DFT results

Suzuki-type Na6MgCl8 was studied in r2SCAN, where its lattice thermal conductivity along the most conductive direction at 300 K (BTE, r2SCAN) equals 1.62 W/m·K and its relative increase in r²SCAN κ_lat at T = 300 K on removing phonon-isotope scattering equals 0.57 %.
rhombohedral Bi1 O3 Tb1 [R3c, #161] was studied in r2SCAN, where its lattice thermal conductivity along the most conductive direction at 300 K (BTE, r2SCAN) equals 3.50 W/m·K.
Within r2SCAN+rVV10, monoclinic Ba1 S4 Sn3 [Pm, #6] is found to have a lattice thermal conductivity along the most conductive direction at 300 K (BTE, r2SCAN) of 1.53 W/m·K.
marcasite iron ditelluride [Pnnm, #58] was studied in r2SCAN, where its lattice thermal conductivity along the most conductive direction at 300 K (BTE, r2SCAN) equals 19.41 W/m·K and its relative increase in r²SCAN κ_lat at T = 300 K on removing phonon-isotope scattering equals 7.4 %.
CuTaS3 [Pnma] was studied in r2SCAN, where its lattice thermal conductivity along the most conductive direction at 300 K (BTE, r2SCAN) equals 15.08 W/m·K.
As2Se2S [C2/m] was studied in r2SCAN+rVV10, where its lattice thermal conductivity along the most conductive direction at 300 K (BTE, r2SCAN) equals 2.76 W/m·K.
orthorhombic barium zinc oxysulfide [Cmcm, #63] was studied in r2SCAN, where its lattice thermal conductivity along the most conductive direction at 300 K (BTE, r2SCAN) equals 4.09 W/m·K and its relative increase in r²SCAN κ_lat at T = 300 K on removing phonon-isotope scattering equals 0.7 %.
Within r2SCAN+rVV10, trigonal In2 Mg2 S4 Se1 [P-3m1, #164] is found to have a lattice thermal conductivity along the most conductive direction at 300 K (BTE, r2SCAN) of 9.03 W/m·K.
monoclinic As1 Be2 P3 Si2 [C2, #5] was studied in r2SCAN, where its lattice thermal conductivity along the most conductive direction at 300 K (BTE, r2SCAN) equals 85.96 W/m·K.
orthorhombic Ca1 Li1 N1 [Pnma, #62] was studied in r2SCAN, where its lattice thermal conductivity along the most conductive direction at 300 K (BTE, r2SCAN) equals 11.89 W/m·K.
LuBiO3 [R3c] was studied in r2SCAN, where its lattice thermal conductivity along the most conductive direction at 300 K (BTE, r2SCAN) equals 3.50 W/m·K.
triclinic Cu2 Ge1 S3 Te1 Zn1 [P1, #1] (temperature: 300) was studied in r2SCAN+rVV10, where its lattice thermal conductivity along the most conductive direction at 300 K (BTE, r2SCAN) equals 7.29 W/m·K, its κ_L (avg., isotopically pure, 300 K, r2SCAN-BTE) equals 7.09 W/m·K, its τ_4ph⁻¹/τ_tot⁻¹ for heat-carrying modes (r2SCAN-BTE, T = 300 K) equals 12.7 %, its phonon MFP at 50% of cumulative κ_L at 300 K from the Boltzmann transport equation with r2SCAN equals 146.3 nm, its r2SCAN phonon thermal conductivity in the a direction at 300 K from Boltzmann transport theory equals 6.79 W/m·K and its lattice thermal conductivity along the b axis at 300 K (BTE, r2SCAN) equals 7.21 W/m·K.